Simulation summary

Q: What does r²SCAN give for a Ga atom (neighbours O at 1.83, 1.85 and 1.86 Å; H at 1.60 Å; nearest metal Zn at 3.12 Å; 1.6 Å from the defect) at an O vacancy holding one H (charge +1; as H on metal; the missing O was bonded to 2 In, 1 Ga and 1 Zn; nearest metals Zn at 2.1 Å, Ga at 2.2 Å, In at 2.6 Å, In at 2.7 Å and Ga at 3.3 Å) in reduced-density amorphous InGaZnO$_4$ (ρ = 4.75 g cm⁻³) (remark: such values missed their lab check; a learned potential made the glass)?
A: The quadrupole interaction constant C_Q of the ⁷¹Ga nucleus is 11.3 MHz and the EFG asymmetry parameter η is 0.67.